Calculated properties

* aluminum nitride AlN, lead atom occupying an aluminum lattice site, in the q = -1 charge state: PBEsol d(Pb–N) for the 3 closest N atoms 2.25 Å, force constant k of the Pb–N stretch (3 nearest N atoms) 8.4 eV/Å², distance between Pb and its 4th closest N neighbour 2.57 Å, bond-stretching force constant k between Pb and its 4th closest N atom 2.6 eV/Å²